Computed values

At the PET-OMAD-S (machine-learned potential) level, AuCuSn2 (P-3m1) (-1.2% uniaxial strain along [0001]) shows a minimum optical phonon frequency ω_min at the Γ point (imaginary modes negative) of 79.09 1/cm.
According to rVV10, Sn4SSeTe2 (Pm) has a minimum optical phonon frequency ω_min at the Γ point (imaginary modes negative) of 21.85 1/cm.
According to PET-OMAD-S (machine-learned potential), monoclinic ordered In₀.₅Sc₀.₅N (Cm, No. 8) has a minimum optical phonon frequency ω_min at the Γ point (imaginary modes negative) of 92.62 1/cm.
At the PET-MAD-S 1.6 (machine-learned potential) level, ZrHfSiGe (Pm) shows a minimum optical phonon frequency ω_min at the Γ point (imaginary modes negative) of 98.93 1/cm.
According to revPBE+D3(BJ), 2H-AlP (+1% biaxial strain in the (0001) plane) has a minimum optical phonon frequency ω_min at the Γ point (imaginary modes negative) of 96.15 1/cm and an average high-frequency dielectric constant of 8.054. Experiment gives unstrained AlP (cubic, F-43m) an electronic permittivity of 7.4.
According to r2SCAN, alpha-Mg₃Bi₂ has a minimum optical phonon frequency ω_min at the Γ point (imaginary modes negative) of 55.85 1/cm.
According to PET-OMAD-S (machine-learned potential), GeBi2Se2Te2 (I-4m2) has a minimum optical phonon frequency ω_min at the Γ point (imaginary modes negative) of -85.43 1/cm.
At the LDA level, WMoSe4 (P-6m2) shows a minimum optical phonon frequency ω_min at the Γ point (imaginary modes negative) of 27.11 1/cm.
According to PBE, wurtzite CdTe (+2% biaxial strain in the (0001) plane) has a minimum optical phonon frequency ω_min at the Γ point (imaginary modes negative) of 28.77 1/cm.
According to PBEsol, cubic Li₂TaNbO₆ (Fm3̄m, No. 225) has a minimum optical phonon frequency ω_min at the Γ point (imaginary modes negative) of -225.8 1/cm, an average high-frequency dielectric constant of 5.726, a zero-frequency electronic refractive index (directional average) of 2.393 and a birefringence Δn (ne − no) of 0.000.
According to PET-OMat-S+D3(BJ) (machine-learned potential), 2H-ScCuO₂ (P6₃/mmc, No. 194) has a minimum optical phonon frequency ω_min at the Γ point (imaginary modes negative) of 23.58 1/cm.
According to rev-vdW-DF2, CsCl-type RuAl (-1% biaxial strain in the (111) plane) has a minimum optical phonon frequency ω_min at the Γ point (imaginary modes negative) of 299.0 1/cm.
According to GFN1-xTB (tight binding), Sn2GeSi (P-4m2) (-1% biaxial strain in the (001) plane) has a minimum optical phonon frequency ω_min at the Γ point (imaginary modes negative) of 17.28 1/cm.
According to PBEsol, alpha-AlF₃ (R3̄c, No. 167) (+3% biaxial strain in the (0001) plane, other dimensions held) has a minimum optical phonon frequency ω_min at the Γ point (imaginary modes negative) of 19.79 1/cm, an average high-frequency dielectric constant of 1.924, a zero-frequency electronic refractive index (directional average) of 1.387 and a birefringence Δn (ne − no) of -0.004. Measurements on unstrained AlF3 (R-3c) find a refractive index of 1.385.
At the PET-OMat-S (machine-learned potential) level, BeZn3Te4 (P3m1) (+5.4% shear strain between [1-100] and [0001]) shows a minimum optical phonon frequency ω_min at the Γ point (imaginary modes negative) of 34.58 1/cm.
According to PBEsol, rhombohedral ordered Sc₀.₅Ga₀.₅N (R3̄m, No. 166) has a minimum optical phonon frequency ω_min at the Γ point (imaginary modes negative) of 134.1 1/cm, an average high-frequency dielectric constant of 8.990, a zero-frequency electronic refractive index (directional average) of 2.998 and a birefringence Δn (ne − no) of -0.063.